Calculated properties

- tetragonal (P42/nmc) ZrO2 with La on 6.25% of the cation sites and compensating vacancies on 1.56% of the O sites, clamped to the polar phase's (001) plane at 0% biaxial strain, in its own lowest orientation, one quasi-random Zr30La2O63 cell: r2SCAN+rVV10 average bond distance of La to its bonded neighbors 2.420 Å
- gaseous HfF2(NH3), name: amminedifluorohafnium: binary-encounter-Bethe (BEB) theory on G0W0 levels//ωB97X-D3(BJ) (remark: not checked against measurements; the spin-orbit correction may lower a closed shell slightly too much) σ_max (total electron-impact ionization) 11.1 Å², energy of the electron-impact ionisation cross-section maximum 76 eV
- gallium nitride, H–Sc defect pair (H_{i}–Sc_{Ga}), defect charge of +1: r2SCAN Bader charge on a single N atom at 0.6 Å from the defect centre -1.63 e, mean Bader charge per atom for 3 Ga atoms lying 2.2 Å from the defect center 1.60 e, mean Bader charge per atom for 3 N atoms lying 3.0 Å from the defect center -1.66 e, Bader charge on a single N atom at 3.1 Å from the defect centre -1.62 e, mean Bader charge per atom for 3 N atoms lying 3.2 Å from the defect center -1.61 e, mean Bader charge per atom for 2 N atoms lying 3.3 Å from the defect center -1.61 e
- bare Co(0001) facet, reaction SiH3* → SiH2* + H* (further dissociation; following SiH4 → SiH3* + H*; the grafted Si is bonded to three Co of the surface), periodic surface cell, 0.84 nm²: RPBE//r2SCAN+rVV10 (remark: not checked against measurements) energy change of the reaction -0.09 eV, energy of reaction to the product, lowest-energy site found -0.14 eV
- 4H-silicon carbide, Au substitutional on Si (Au_{Si}), 4H polytype, charge -3, on the Si site with 4 C at 1.89 to 1.90 Å, atom: Si with 4 C at 1.79 to 1.91 Å, 3.1 Å from the defect: PBEsol ΔSCF on r2SCAN geometries (remark: such values missed their lab check; the frozen core may make Si's shifts 10 to 20% too large) Si 2p XPS chemical shift vs. the equivalent site in the defect-free crystal -1.41 eV, Si 2p core-level binding energy shift relative to the average over Si sites in the perfect crystal -1.39 eV
- HF attack, with H3O⁺, on the Si-Si bond of SiF2-Si in water, at an edge site of a ten-atom Si cluster capped with H that models a Si(100) surface, 3 additional explicit water molecules, 1 M preassociated etchant, associative pathway: r2SCAN-D4/SMD//B3LYP-D4 (remark: this method missed its lab check; no saddle was found, so a constrained structure stands in for it) free energy of the Si–Si cleavage transition state TS2 at 25 °C relative to the reactants at infinite separation 99.4 kJ/mol
- amorphous In-Ga-O with In:Ga = 3:1, O atom (bonded to 4 In; 3.49 Å from the defect) at an O vacancy holding one H (charge +1; as H on metal; the missing O was bonded to 3 In and 1 Ga; nearest metals In at 2.1 Å, In at 2.1 Å, Ga at 2.4 Å, In at 2.6 Å and In at 3.6 Å): r2SCAN (remark: not checked against measurements; a learned potential made the glass; without the cell's charged background, about 0.2 eV higher per unit of positive charge; with the core hole its sign may differ) ΔEB(O 1s, initial state) with respect to the pristine-film O average 0.07 eV, O 1s binding energy shift in the initial-state approximation, relative to the same atom without the defect -0.02 eV
- rhodium silicide in #198, B20 structure, tension along [111], transverse stresses relaxed: r2SCAN transverse strain perpendicular to the loading direction and to [2-1-1] at 15% tensile strain -3.9 %, transverse strain perpendicular to the loading direction and to [2-1-1] at 17.5% tensile strain -4.5 %, transverse strain perpendicular to the loading direction and to [2-1-1] at 20% tensile strain -5.3 %, transverse strain perpendicular to the loading direction and to [2-1-1] at 22.5% tensile strain -6.1 %, transverse strain perpendicular to the loading direction and to [2-1-1] at 25% tensile strain -6.9 %